Computed values

Compound & Symmetry & Method & Shear modulus [GPa] & Young's modulus [GPa] \\
\hline
CoNb3S6 & P6322 & DFT (r2SCAN) & 62 & 151 \\